Formula, System, Functional, Remark, Initial-state contribution to the O 1s binding energy shift from the average over O atoms in the defect-free film [eV], Change in the atom's initial-state O 1s binding energy on introducing the defect [eV]
a-InGaZnO4 cooled at a rate of 270 × 10¹² K/s, "O atom (bonded to 2 Ga and 1 Zn; 3.56 Å from the defect) at interstitial H (charge -1; as H on metal; nearest metals Zn at 1.7 Å, In at 1.9 Å, Zn at 2.6 Å, Ga at 2.8 Å and Ga at 3.0 Å)", DFT-r2SCAN, "not checked against measurements; a learned potential made the glass; usually not the lowest form at this charge; without the cell's charged background, about 0.2 eV higher per unit of positive charge; with the core hole its sign may differ", 0.18, -0.08
amorphous In-Ga oxide (In:Ga = 1:1), "O atom (bonded to 3 In and 1 Ga; 3.53 Å from the defect) at interstitial H (charge -1; as a hydroxyl; nearest metals In at 2.6 Å, In at 2.7 Å, Ga at 2.8 Å, In at 2.8 Å and In at 3.0 Å)", DFT-r2SCAN, "not checked against measurements; a learned potential made the glass; the structure isn't a minimum in HSE06; metals trap two of the electrons, and in HSE06 such forms are almost never as stable as charge +1; includes a lasting rearrangement of the glass; without the cell's charged background, about 0.2 eV higher per unit of positive charge; with the core hole its sign may differ", 0.51, 0.39
a-InGaZnO (In:Ga:Zn = 2:1:1), "O atom (bonded to 2 Ga and 1 Zn; to 1 In, 2 Ga and 1 Zn without the defect; 1.97 Å from the defect) at interstitial H (charge -1; as a hydroxyl; nearest metals Ga at 2.4 Å, Ga at 2.7 Å, In at 2.7 Å, Ga at 2.8 Å and Ga at 3.1 Å)", DFT-r2SCAN, "not checked against measurements; a learned potential made the glass; the structure isn't a minimum in HSE06; it may ionize in a larger cell; metals trap two of the electrons, and in HSE06 such forms are almost never as stable as charge +1; without the cell's charged background, about 0.2 eV higher per unit of positive charge; with the core hole its sign may differ", -0.12, -0.72
amorphous In-Ga-Zn oxide (In:Ga:Zn = 2:1:2), "O atom (bonded to 3 In and 1 Zn; 3.06 Å from the defect) at an O vacancy holding one H (charge -1; as H on metal; the missing O was bonded to 3 In; nearest metals In at 2.1 Å, In at 2.1 Å, In at 2.2 Å, Ga at 3.3 Å and In at 3.3 Å)", DFT-r2SCAN, "not checked against measurements; a learned potential made the glass; metals trap two of the electrons, and in HSE06 such forms are almost never as stable as charge +1; without the cell's charged background, about 0.2 eV higher per unit of positive charge; with the core hole its sign may differ", 0.10, -0.01
a-InGaZnO (In:Ga:Zn = 2:1:3), "O atom (bonded to 3 In and 1 Ga; to 2 In and 1 Ga without the defect; 2.34 Å from the defect) at an O vacancy holding two H (charge +2; as one H on metal and a hydroxyl; the missing O was bonded to 1 In and 3 Zn; nearest metals Zn at 1.7 Å, Zn at 2.2 Å, Zn at 2.2 Å, In at 2.5 Å and Zn at 3.0 Å)", DFT-r2SCAN, "not checked against measurements; a learned potential made the glass; without the cell's charged background, about 0.2 eV higher per unit of positive charge; with the core hole its sign may differ", -0.27, 0.19
amorphous Ga-Zn oxide (Ga:Zn = 1:5), "O atom (bonded to 1 Ga and 2 Zn; 3.94 Å from the defect) at an O vacancy holding one H (charge +1; as H on metal; the missing O was bonded to 1 Ga and 2 Zn; nearest metals Ga at 1.9 Å, Zn at 2.0 Å, Zn at 2.6 Å, Zn at 2.8 Å and Zn at 2.9 Å)", DFT-r2SCAN, "not checked against measurements; a learned potential made the glass; includes a lasting rearrangement of the glass; without the cell's charged background, about 0.2 eV higher per unit of positive charge; with the core hole its sign may differ", -0.47, -0.01
amorphous ternary oxide containing indium and gallium in a mole ratio of 3 to 1, "O atom (bonded to 1 In and 2 Ga; 2.77 Å from the defect) at an O vacancy holding two H (charge 0; as two H on metals; the missing O was bonded to 2 In and 2 Ga; nearest metals Ga at 2.1 Å, In at 2.1 Å, Ga at 2.2 Å, In at 2.5 Å and Ga at 3.3 Å)", DFT-r2SCAN, not checked against measurements; a learned potential made the glass; with the core hole its sign may differ, 0.31, 0.13
amorphous In-Zn oxide (In:Zn = 1:3), "O atom (bonded to 1 In and 2 Zn; to 1 In and 3 Zn without the defect; 2.95 Å from the defect) at an O vacancy holding one H (charge -1; as H on metal; the missing O was bonded to 1 In and 3 Zn; nearest metals Zn at 1.5 Å, Zn at 2.0 Å, Zn at 2.1 Å, In at 2.1 Å and In at 3.5 Å)", DFT-r2SCAN, "not checked against measurements; a learned potential made the glass; it may ionize in a larger cell; metals trap two of the electrons, and in HSE06 such forms are almost never as stable as charge +1; without the cell's charged background, about 0.2 eV higher per unit of positive charge; with the core hole its sign may differ", -0.04, -0.29
amorphous In2O3, "O atom (bonded to 3 In; 3.67 Å from the defect) at interstitial H (charge +1; as a hydroxyl; nearest metals In at 2.7 Å, In at 2.7 Å, In at 2.8 Å, In at 3.1 Å and In at 3.3 Å)", DFT-r2SCAN, "not checked against measurements; a learned potential made the glass; includes a lasting rearrangement of the glass; without the cell's charged background, about 0.2 eV higher per unit of positive charge; with the core hole its sign may differ", -0.24, -0.47
amorphous ternary oxide containing indium and gallium in a mole ratio of 2 to 1, "O atom (bonded to 1 In and 2 Ga; 3.04 Å from the defect) at an O vacancy (charge +2; the missing O was bonded to 3 In and 1 Ga; nearest metals Ga at 2.1 Å, In at 2.4 Å, In at 2.6 Å, Ga at 3.2 Å and In at 3.3 Å)", DFT-r2SCAN, "not checked against measurements; a learned potential made the glass; without the cell's charged background, about 0.2 eV higher per unit of positive charge; with the core hole its sign may differ", 0.48, 0.28
a-InGaZnO (In:Ga:Zn = 1:1:2), "O atom (bonded to 2 In and 1 Ga; 2.72 Å from the defect) at an O vacancy holding one H (charge -1; as H on metal; the missing O was bonded to 2 Ga and 1 Zn; nearest metals In at 1.8 Å, Zn at 2.1 Å, Ga at 2.7 Å, In at 3.0 Å and Ga at 3.1 Å)", DFT-r2SCAN, "not checked against measurements; a learned potential made the glass; it may ionize in a larger cell; metals trap two of the electrons, and in HSE06 such forms are almost never as stable as charge +1; without the cell's charged background, about 0.2 eV higher per unit of positive charge; with the core hole its sign may differ", -0.54, -0.28
amorphous In-Zn oxide (In:Zn = 5:1), "O atom (bonded to 1 In and 2 Zn; 3.23 Å from the defect) at an O vacancy (charge +2; the missing O was bonded to 2 In and 1 Zn; nearest metals In at 1.9 Å, Zn at 2.0 Å, In at 2.2 Å, In at 3.0 Å and In at 3.2 Å)", DFT-r2SCAN, "not checked against measurements; a learned potential made the glass; the structure isn't a minimum in HSE06; without the cell's charged background, about 0.2 eV higher per unit of positive charge; with the core hole its sign may differ", -0.44, 0.10